First-principles data

SeO3(OH)⁻ (aq), four-coordinate tetrahedral, total spin 0 by B3LYP-D4/C-PCM with no outer waters => r(Se-oxo) 1.637 Å, Se–O(hydroxo) bond length 1.790 Å